First-principles data

[PBEsol0+SOC] AlGa3SnSb2Te (Cm): energy of mixing ΔE_mix (reference states: Ga₄SnSb₂Te and Al₄SnSb₂Te, both in space group I4̄2m) = 1.336 meV/atom